Simulation summary

Within hybrid DFT (HSE06), the W_La defect in cubic lanthanum sesquioxide (Ia3̄, cubic) (Wyckoff position 24d, coordinated by 6 O at an average distance of 2.45 Å) is found to have a highest stable defect charge state of 3 e.

Within r2SCAN+rVV10, a single Nb atom adsorbed on Pt(100) (remark: the adatom is metastable, as it's lower once it enters or rearranges the surface) is found to have an adatom–surface-atom exchange energy of -0.634 eV.

Within hybrid DFT (HSE06), the Rh_Ti defect in rutile (titanium(IV) oxide) (charge +1, spin 1, about Cs symmetry, nucleus: O with 3 Ti at 1.93 to 1.97 Å, 4.02 Å from the atom with the most spin, mean of 4 alike) is found to have a ¹⁷O HFC principal value Aii (lowest in magnitude) of 0.06 MHz, a ¹⁷O A-tensor eigenvalue of intermediate magnitude of 0.14 MHz, a principal component of A(¹⁷O) with the largest absolute value of -2.58 MHz and a core correction A1c to the ¹⁷O Fermi-contact hyperfine coupling of 0.64 MHz.

the gas-phase ion-pair formation e⁻ + Rh(allyl)(CO)2 → Rh(CO)2⁻ + allyl⁺ + e⁻ was studied in CCSD(T)//ωB97X-D3(BJ) (remark: not checked against measurements), where its thermochemical reaction threshold ΔE(0 K) equals 9.35 eV.

isolated Pt(ads) on biaxially strained Cu(110) (ε = −3%, compressive) was studied in transition-state theory on RPBE with r2SCAN+rVV10's prefactor (remark: not checked against measurements; the adatom is metastable, as it's lower once it enters or rearranges the surface), where its site-to-site jump frequency per path along the second-easiest direction at 25 °C equals 6.3e-17 s⁻¹, its site-to-site jump frequency per path along the second-easiest direction at 100 °C equals 3.5e-11 s⁻¹, its site-to-site jump frequency per path along the second-easiest direction at 250 °C equals 0.00013 s⁻¹ and its site-to-site jump frequency per path along the second-easiest direction at 400 °C equals 0.54 s⁻¹.

HBr adsorbed on Al/Sc-terminated Al3Sc(111) precovered with 8.6 Br per nm² (1.16 nm² cell) was studied in RPBE//rev-vdW-DF2 (remark: the same calculation in rev-vdW-DF2 missed its lab check on clean surfaces; an adsorbed state may be short-lived; it binds differently on the clean surface), where its shift in adsorption energy vs. the clean surface (positive if weaker) equals 0.11 eV.

In_Sn-Nb_Sn in cassiterite (tin(IV) oxide) (charge +1, spin 1/2, about Cs symmetry, nucleus: Sn with 6 O at 2.05 to 2.11 Å, 4.9 Å from the atom with the most spin, mean of 2 alike) was studied in PBEsol on HSE06 geometries, where its spin density integrated over the atom's Voronoi cell equals -0.001 electrons.

Within hybrid DFT (HSE06), an N atom (bonded to 2 Si at 1.72 to 1.77 Å and 1 Ga at 1.96 Å; 0.0 Å from the defect's centre; 1.3 Å into the amorphous Si3N4 from the interface at the metal face (0001) of Al0.25Ga0.75N) at an N dangling bond (backed by two Si and one Ga) (charge -1; 1.3 Å into the amorphous Si3N4 from the interface at the metal face (0001) of Al0.25Ga0.75N) in a stack of Si₃N₄ on the polar planes of Al₀.₂₅Ga₀.₇₅N (remark: one small model of the interface) is found to have a ground-state intrinsic atomic orbital (IAO) charge on the nitrogen atom of -1.02 e.